Calculated properties

r²SCAN+rVV10 with HSE06 band edges gives barium stannate (110) (Pm$\bar{3}$m) with a germanium nitride (10$\bar{1}$0) (P31c) overlayer a VBO (Ge$_{3}$N$_{4}$ relative to BaSnO$_{3}$) of 2.36 eV and a CBO (Ge$_{3}$N$_{4}$ relative to BaSnO$_{3}$) of 3.60 eV. r²SCAN+rVV10 predicts that platinum(111) on an orthorhombic perovskite-type calcium titanate (001) substrate (remark: this method failed a lab check: a work of adhesion's change between two substrates) has a work of separation of 1.21 J/m2, a metal–substrate work of adhesion W$_{a}$ (not exceeding 2σ_metal) of 1.21 J/m2 and an angle of contact of 115 °. r²SCAN+rVV10 gives a Co$_{2}$FeAl(100) (Fm$\bar{3}$m)/silver zinc tin sulfide (001) (I$\bar{4}$2m) stack a minimum interfacial distance of 2.19 Å and an interfacial dipole of -0.26 eV. r²SCAN+rVV10 predicts that a manganese antimonide (10$\bar{1}$1) (P6$_{3}$/mmc)/aluminum antimonide (110) (F$\bar{4}$3m) stack (remark: this method failed a lab check: work of separation) has a work of separation of 1.04 J/m2. r²SCAN+rVV10 predicts that scandium(0001) on a B-terminated aluminium diboride-type zirconium diboride (0001) substrate has a work of separation of 7.58 J/m2, a metal–substrate work of adhesion W$_{a}$ (not exceeding 2σ_metal) of 3.00 J/m2, an angle of contact of 0 ° and an equilibrium interface separation d$_{eq}$ of 1.69 Å. r²SCAN+rVV10 predicts that a potassium sulfate (001) (Pnma)/scandium(III) selenide (001) (Fddd) stack has a work of separation of 0.43 J/m2, a minimum interfacial distance of 2.06 Å and an interfacial dipole of -1.69 eV. DFT-r2SCAN gives Se_Ge or Se_Si at the Si$_{0.5}$Ge$_{0.5}$/Ge(001) heterointerface (areal density 1.55 × 10¹⁴ cm⁻²) (remark: the alloy is an ordered stand-in) an energy on the Ge site in the first atomic layer of Si$_{0.5}$Ge$_{0.5}$ relative to the main interface site of 0.00 eV, an energy for Ge-site substitution in the second Si$_{0.5}$Ge$_{0.5}$ atomic layer with respect to the main interfacial site of 0.00 eV and a dopant energy on the Ge sublattice deep inside Si$_{0.5}$Ge$_{0.5}$, relative to the primary interface site of -0.04 eV. r²SCAN+rVV10 with HSE06 band edges gives titanium(0001) on a boron nitride (0001) (layered boron nitride type) substrate a Schottky barrier height for electrons of 2.50 eV. DFT-r2SCAN predicts that Sn in place of Ge or Si at the interface of NiSi0.5Ge0.5(10-1) on Si0.5Ge0.5(111) (1.88×10¹⁴ per cm²) (remark: an idealized interface; this method failed its lab check) has a bulk-to-interface segregation energy ΔE$_{seg}$ (Si$_{0.5}$Ge$_{0.5}$ bulk reference) of -0.46 eV, a bulk-to-interface segregation energy ΔE$_{seg}$ (NiSi$_{0.5}$Ge$_{0.5}$ bulk reference) of -0.48 eV, a dopant energy in bulk NiSi$_{0.5}$Ge$_{0.5}$ relative to bulk Si$_{0.5}$Ge$_{0.5}$ of 0.02 eV and a ΔΦ$_{Bn}$ (doped − undoped) of -0.05 eV. r²SCAN+rVV10 predicts that a tungsten mononitride (10$\bar{1}$0) (P$\bar{6}$m2)/LuRh$_{2}$(110) (Fd$\bar{3}$m) stack has a work of separation of 3.13 J/m2, a minimum interfacial distance of 2.02 Å and a contact potential difference V$_{CPD}$ of 1.48 eV. DFT-r2SCAN gives largely disordered Al3Ir on amorphous HfO2 with 2 O/nm² between them (remark: a learned potential made the glass; this method failed its lab check) an effective work function of the metal on the dielectric of 3.508 eV. dielectric-dependent PBE0 predicts that amorphous Tb0.6Si0.4O1.7 on 4H-SiC (remark: a learned potential made the glass; 4f levels left out) has a calculated energy gap of the insulator of 6.613 eV. r²SCAN+rVV10 gives a VNi$_{3}$(101) (I4/mmm)/zirconium(0001) (P6$_{3}$/mmc) stack a work of separation of 5.02 J/m2, a minimum interfacial distance of 2.33 Å and a contact potential difference V$_{CPD}$ of 0.28 eV. HSE06 + SOC predicts that AlAs0.3125P0.6875/GaAs0.4375P0.5625 on GaAs0.4375P0.5625(110) has a CBO (GaAs$_{0.4375}$P$_{0.5625}$ relative to AlAs$_{0.3125}$P$_{0.6875}$) of 0.576 eV, a VBO (AlAs$_{0.3125}$P$_{0.6875}$ relative to GaAs$_{0.4375}$P$_{0.5625}$) of -0.646 eV, a calculated bandgap of AlAs$_{0.3125}$P$_{0.6875}$ of 2.100 eV and a calculated bandgap of GaAs$_{0.4375}$P$_{0.5625}$ of 2.029 eV. r²SCAN+rVV10 gives a Si$_{2}$CN$_{4}$(100) (Aea2)/niobium(100) (Im$\bar{3}$m) stack (remark: an idealized interface; this method failed its lab check) a reciprocal of the relaxed-ion interface capacitance per unit area of -1.8 m²/F and a relaxed-ion EOT penalty of -0.6 Å. r²SCAN with HSE06's opening predicts that the amorphous-SiO$_{2}$/mostly crystalline HfO$_{2}$ interface with an oxide layer of In and La in a 75:25 ratio (remark: a learned potential made the glass) has a calculated slab energy gap (E$_{c}$ − E$_{v}$) of 4.089 eV.